Relaxed structures from a DFT study of interstitial H in amorphous In-W-Zn oxide (In:W:Zn = 3:1:2)

They can include metastable forms and reference structures, such as a clean host or a free molecule. Learned potentials proposed many of the starting structures, and made any amorphous part.

A periodic cell (HIn30O95W10Zn20, charge -1), relaxed in r2SCAN:
156
Lattice="12.6361 0 0 0 12.6361 0 0 0 12.6361" pbc="T T T"
O 3.02 6.927 0.114
Zn 11.783 0.83 0.187
In 2.658 0.156 0.341
O 9.838 5.489 0.288
W 12.419 10.263 0.43
In 4.993 6.376 0.527
O 11.15 11.626 0.474
O 10.03 1.586 0.576
O 1.067 8.804 0.753
O 0.839 1.325 0.952
O 4.504 4.376 1.044
O 11.211 8.884 1.148
In 8.851 12.289 1.085
O 3.902 1.697 1.195
O 0.877 5.47 1.185
O 7.029 5.95 1.209
O 6.761 9.142 1.213
Zn 11.532 5.258 1.258
In 1.064 3.36 1.36
In 9.123 9.022 1.363
Zn 7.382 4.035 1.71
Zn 1.731 7.087 1.741
O 6.5 12.176 1.651
O 3.575 9.535 1.764
In 5.364 10.499 2.049
O 6.225 2.623 2.237
W 4.394 3.068 2.229
O 11.834 3.567 2.391
O 0.047 10.761 2.389
O 2.43 12.129 2.366
O 4.737 7.079 2.523
Zn 0.636 0.305 2.639
In 10.139 2.286 2.648
O 9.266 10.764 2.586
O 8.648 0.859 2.809
O 2.587 3.349 2.826
O 8.889 4.05 2.826
Zn 11.961 8.015 2.816
O 11.217 6.263 2.912
In 6.697 7.673 2.937
O 8.728 7.735 2.937
In 1.962 10.014 3.014
O 11.435 0.529 3.291
Zn 9.252 5.95 3.259
In 6.674 0.843 3.383
O 1.313 7.945 3.427
O 4.805 4.291 3.833
O 6.485 9.637 3.815
In 11.022 11.185 3.783
O 4.63 11.315 3.914
O 4.594 1.582 3.97
Zn 8.193 10.531 4.247
In 3.063 0.112 4.282
O 1.257 1.364 4.295
In 11.531 4.684 4.34
O 11.382 9.166 4.272
In 4.369 6.276 4.378
O 0.895 4.992 4.635
O 10.606 2.779 4.77
O 1.94 10.993 4.824
In 1.946 3.252 4.884
O 6.354 6.738 4.91
O 6.991 11.99 4.936
O 9.602 5.315 5.081
Zn 1.171 6.851 5.149
O 7.285 2.237 5.155
In 11.904 1.295 5.311
Zn 8.776 3.516 5.25
W 5.471 10.448 5.391
In 5.355 3.014 5.467
O 4.293 9.088 5.524
O 9.685 10.513 5.468
O 3.031 6.628 5.911
O 11.917 11.971 5.881
O 12.078 7.459 6.013
W 10.772 8.71 6.001
H 6.065 5.487 6.088
O 9.222 7.847 6.178
O 3.45 3.365 6.252
Zn 7.239 7.646 6.35
O 6.839 9.581 6.38
O 2.673 0.329 6.559
In 7.55 0.575 6.551
O 0.599 2.464 6.612
O 4.869 11.611 6.595
O 5.723 4.781 6.697
In 1.12 11.327 6.677
O 11.591 4.554 6.769
O 9.601 0.826 6.911
Zn 9.874 5.526 6.979
Zn 10.249 11.611 7.098
O 5.537 1.488 7.164
O 8.691 3.944 7.321
In 3.497 8.427 7.351
O 11.13 9.704 7.452
In 3.564 5.016 7.572
O 1.467 4.884 7.659
O 1.938 9.68 7.652
W 3.997 0.674 7.751
W 0.125 3.744 7.831
O 7.418 11.846 8.09
Zn 9.509 2.397 8.208
Zn 7.161 4.741 8.167
O 7.039 6.831 8.177
Zn 6.93 10.022 8.328
O 10.343 6.678 8.403
O 11.473 2.33 8.616
O 3.859 6.813 8.561
O 0.403 11.748 8.639
O 3.233 1.929 8.729
O 5.135 9.255 8.692
O 0.182 7.918 8.962
O 4.164 12.143 9.048
Zn 8.68 7.328 9.168
Zn 11.676 0.256 9.284
O 11.873 4.822 9.372
O 3.684 4.247 9.549
In 0.879 9.911 9.497
O 10.049 11.711 9.491
O 8.362 1.808 9.672
O 0.998 3.151 9.68
In 5.481 7.353 9.697
O 8.153 9.129 9.737
W 11.736 6.795 9.773
In 8.047 12.431 9.953
In 6.056 4.003 10.344
In 4.486 10.554 10.329
O 8.505 5.8 10.453
W 3.062 2.817 10.63
W 11.908 3.134 10.609
O 2.606 9.656 10.57
In 10.044 9.916 10.574
O 10.169 3.558 10.691
O 10.576 7.825 10.679
O 6.479 11.188 10.771
O 11.862 1.309 10.933
O 2.425 1.195 11.115
O 0.187 6.373 11.149
O 4.763 2.502 11.182
O 12.09 9.961 11.176
O 5.98 6.038 11.315
O 5.087 8.671 11.446
In 8.777 2.349 11.673
In 7.073 9.392 11.75
O 7.769 0.529 12.038
O 2.39 3.819 12.01
Zn 1.704 5.656 12.007
O 12.36 3.669 12.228
W 8.266 5.869 12.209
O 7.56 3.951 12.271
O 8.336 7.694 12.34
O 8.896 10.408 12.319
O 4.266 11.579 12.312
Zn 5.961 12.51 12.381
In 2.999 9.053 12.48
O 1.231 11.25 12.62

A periodic cell (HIn30O95W10Zn20, charge -1), relaxed in HSE06:
156
Lattice="12.6361 0 0 0 12.6361 0 0 0 12.6361" pbc="T T T"
O 3.031 6.926 0.127
Zn 11.788 0.834 0.167
In 2.658 0.165 0.33
O 9.826 5.5 0.281
W 12.43 10.269 0.409
In 4.988 6.337 0.543
O 11.158 11.618 0.468
O 10.034 1.582 0.577
O 1.079 8.832 0.732
O 0.846 1.341 0.943
O 4.517 4.35 1.067
O 11.217 8.9 1.143
In 8.852 12.292 1.082
O 3.903 1.695 1.21
O 0.863 5.473 1.164
O 7.022 5.929 1.195
O 6.738 9.152 1.233
In 1.053 3.372 1.342
Zn 11.519 5.257 1.268
In 9.134 9.013 1.367
Zn 7.387 4.015 1.709
Zn 1.734 7.088 1.725
O 6.476 12.179 1.686
O 3.575 9.546 1.769
In 5.357 10.503 2.079
W 4.388 3.051 2.245
O 6.217 2.623 2.269
O 11.835 3.561 2.382
O 0.062 10.764 2.373
O 2.446 12.128 2.357
O 4.753 7.057 2.528
Zn 0.657 0.302 2.611
In 10.142 2.281 2.644
O 9.264 10.769 2.562
O 8.652 0.856 2.8
O 2.58 3.365 2.8
O 8.912 4.037 2.798
Zn 11.963 8.011 2.801
O 11.214 6.259 2.921
In 6.688 7.697 2.938
O 8.708 7.716 2.907
In 1.957 10.018 3.007
O 11.458 0.525 3.274
Zn 9.25 5.939 3.273
In 6.69 0.855 3.397
O 1.313 7.949 3.404
In 11.029 11.185 3.72
O 4.777 4.275 3.848
O 6.483 9.644 3.834
O 4.626 11.303 3.941
O 4.578 1.584 3.971
O 11.386 9.18 4.243
Zn 8.186 10.57 4.219
In 3.065 0.1 4.274
O 1.3 1.39 4.271
In 11.524 4.668 4.329
In 4.398 6.26 4.382
O 0.877 4.985 4.631
O 10.633 2.751 4.764
O 1.926 10.999 4.813
In 1.973 3.282 4.859
O 6.364 6.748 4.902
O 6.98 11.999 4.947
O 9.61 5.279 5.081
Zn 1.181 6.848 5.128
In 11.995 1.31 5.248
O 7.266 2.221 5.178
Zn 8.803 3.466 5.302
W 5.481 10.452 5.41
O 9.707 10.54 5.397
In 5.346 3.007 5.473
O 4.315 9.099 5.559
O 3.046 6.629 5.886
O 11.957 12.018 5.874
O 12.082 7.499 5.995
W 10.78 8.733 5.962
H 6.07 5.482 6.087
O 9.239 7.873 6.138
O 3.447 3.387 6.242
Zn 7.25 7.658 6.348
O 6.849 9.601 6.394
O 2.668 0.305 6.569
In 7.495 0.558 6.59
O 0.616 2.494 6.588
O 4.875 11.611 6.599
O 5.724 4.778 6.685
In 1.122 11.306 6.68
O 11.605 4.561 6.775
O 9.521 0.807 6.966
Zn 9.883 5.512 6.982
Zn 10.272 11.656 6.967
O 5.504 1.477 7.165
O 8.695 3.934 7.333
In 3.511 8.431 7.363
O 11.115 9.747 7.389
In 3.549 5.025 7.559
O 1.461 4.896 7.665
O 1.949 9.667 7.651
W 3.981 0.65 7.758
W 0.133 3.744 7.818
O 7.343 11.866 8.149
Zn 9.506 2.385 8.244
Zn 7.157 4.743 8.16
O 7.04 6.841 8.179
O 10.334 6.671 8.41
Zn 6.928 10.022 8.358
O 3.881 6.811 8.541
O 11.48 2.384 8.608
O 0.396 11.692 8.646
O 3.234 1.901 8.731
O 5.129 9.249 8.714
O 0.15 7.936 8.939
O 4.136 12.112 9.038
Zn 8.676 7.325 9.188
Zn 11.671 0.124 9.395
O 11.89 4.843 9.382
O 3.667 4.231 9.513
In 0.906 9.88 9.505
O 10.016 11.698 9.631
O 8.354 1.801 9.71
O 0.999 3.153 9.654
In 5.481 7.351 9.7
W 11.734 6.803 9.761
O 8.14 9.122 9.773
In 8.036 12.43 9.985
In 6.058 4.011 10.348
In 4.493 10.558 10.346
O 8.477 5.8 10.476
W 3.061 2.833 10.614
W 11.909 3.135 10.575
O 2.613 9.663 10.596
In 10.023 9.888 10.631
O 10.181 3.548 10.695
O 10.572 7.813 10.673
O 6.476 11.184 10.814
O 11.869 1.314 10.91
O 2.43 1.225 11.119
O 0.203 6.419 11.117
O 4.752 2.531 11.169
O 12.092 9.948 11.18
O 5.945 6.036 11.319
O 5.086 8.676 11.443
In 8.785 2.347 11.684
In 7.058 9.385 11.778
O 2.402 3.843 11.977
Zn 1.697 5.67 11.992
O 7.773 0.529 12.068
O 12.384 3.657 12.184
W 8.256 5.867 12.223
O 7.574 3.946 12.273
O 4.251 11.596 12.303
O 8.314 7.686 12.36
O 8.88 10.386 12.353
Zn 5.961 12.502 12.412
In 3.029 9.036 12.488
O 1.201 11.29 12.609

A periodic cell (In30O95W10Zn20), relaxed in r2SCAN:
155
Lattice="12.6361 0 0 0 12.6361 0 0 0 12.6361" pbc="T T T"
Zn 11.736 0.852 0.171
O 3.011 6.898 0.218
O 9.741 5.423 0.298
In 2.651 0.089 0.402
W 12.391 10.255 0.437
O 11.143 11.636 0.46
O 9.976 1.595 0.575
In 4.957 6.474 0.795
O 1.023 8.781 0.786
O 0.811 1.296 0.944
O 4.62 4.302 0.894
O 11.17 8.897 1.144
In 8.772 12.31 1.101
Zn 11.49 5.242 1.223
O 0.844 5.429 1.175
O 3.854 1.681 1.253
O 7.021 5.928 1.283
O 6.686 9.119 1.254
In 1.031 3.325 1.361
In 9.092 9.051 1.399
O 6.455 12.201 1.654
Zn 7.366 4.04 1.843
Zn 1.68 7.038 1.793
O 3.564 9.472 1.818
In 5.308 10.536 2.064
O 6.221 2.564 2.18
W 4.404 3.054 2.244
O 11.795 3.558 2.361
O 0.025 10.768 2.394
O 2.416 12.086 2.397
Zn 0.614 0.264 2.622
O 9.232 10.799 2.602
In 10.124 2.273 2.665
O 8.622 0.869 2.838
O 2.613 3.454 2.775
O 4.763 7.001 2.794
Zn 11.928 8.005 2.803
O 11.181 6.255 2.865
O 8.729 7.77 2.949
O 8.863 4.046 2.952
In 6.691 7.759 3.043
In 1.932 9.974 3.047
O 11.426 0.538 3.282
Zn 9.228 5.994 3.316
In 6.648 0.844 3.418
O 1.254 7.937 3.442
O 4.875 4.236 3.797
In 11.001 11.194 3.774
O 4.564 1.594 3.949
O 6.475 9.714 3.853
O 4.593 11.316 3.967
O 1.276 1.42 4.23
In 3.029 0.107 4.307
In 11.542 4.703 4.305
O 11.345 9.161 4.253
Zn 8.181 10.601 4.287
O 0.895 5.016 4.619
O 10.634 2.801 4.786
In 1.973 3.301 4.849
In 4.682 6.125 4.754
O 1.888 10.982 4.839
O 6.625 6.793 4.931
O 6.959 12.028 4.981
O 9.661 5.356 5.108
Zn 1.274 6.853 5.146
O 7.267 2.255 5.19
Zn 8.78 3.544 5.189
In 11.966 1.323 5.263
W 5.454 10.454 5.44
In 5.332 3.001 5.527
O 9.692 10.544 5.473
O 4.328 9.073 5.614
O 11.934 12.024 5.881
O 3.068 6.616 5.981
O 12.143 7.51 6.039
W 10.84 8.745 6.014
O 3.402 3.269 6.268
O 9.311 7.872 6.338
Zn 7.319 7.742 6.403
O 6.86 9.64 6.424
O 2.627 0.302 6.558
In 7.521 0.589 6.599
O 0.593 2.505 6.589
O 4.832 11.62 6.645
O 5.493 4.804 6.68
In 1.08 11.258 6.706
O 11.685 4.69 6.782
O 9.562 0.848 6.973
Zn 9.927 5.588 6.985
Zn 10.269 11.672 7.034
O 5.506 1.456 7.201
O 8.676 3.994 7.292
In 3.466 8.313 7.399
O 11.262 9.806 7.398
Zn 7.147 5.042 7.556
W 3.959 0.627 7.74
O 1.942 9.631 7.681
W 0.136 3.767 7.812
O 1.559 4.83 7.787
In 3.647 4.856 7.76
O 7.366 11.85 8.132
Zn 9.466 2.428 8.204
O 6.987 6.868 8.223
Zn 6.895 10.02 8.398
O 11.453 2.504 8.616
O 10.301 6.563 8.56
O 3.189 1.94 8.693
O 3.798 6.731 8.693
O 5.107 9.209 8.73
O 0.443 11.728 8.696
O 0.083 7.943 8.979
O 4.031 12.128 9.074
Zn 8.633 7.26 9.272
Zn 11.665 0 9.503
O 11.988 4.831 9.464
In 0.887 9.869 9.522
O 9.983 11.663 9.604
O 8.35 1.843 9.683
O 1.081 3.052 9.71
O 3.974 4.13 9.795
In 5.412 7.324 9.789
O 8.118 9.083 9.802
W 11.73 6.8 9.866
In 8.003 12.457 9.973
In 4.446 10.529 10.341
O 8.299 5.718 10.499
W 2.84 2.638 10.55
W 11.815 3.169 10.576
O 2.594 9.596 10.606
In 9.987 9.861 10.656
O 10.113 3.612 10.785
O 10.548 7.774 10.802
O 6.423 11.192 10.771
O 11.785 1.326 10.888
O 2.32 1.055 11.164
O 4.616 2.111 11.21
O 0.262 6.433 11.188
O 12.058 9.958 11.179
In 5.446 3.964 11.427
O 5.875 6.023 11.482
O 5.059 8.651 11.491
In 8.698 2.359 11.688
In 7.008 9.426 11.797
O 7.703 0.54 12.04
O 2.383 3.73 11.967
Zn 1.737 5.601 12.037
O 12.381 3.652 12.18
O 7.417 3.886 12.345
W 8.167 5.885 12.263
O 8.279 7.686 12.356
O 8.833 10.413 12.374
O 4.248 11.512 12.379
Zn 5.864 12.593 12.362
In 2.954 9.036 12.531
O 1.23 11.204 12.625
